low-density amorphous InGaZnO4 (5.24 g/cm³), O atom (bonded to 1 In, 1 Ga and 1 Zn at 1.86 to 2.15 Å), quenched sample no. 7, free of defects; HSE06 on r²SCAN geometries (remark: such values missed their lab check; a learned potential made the glass); electric quadrupole coupling constant C_Q of the O-17 nucleus: 3.50 MHz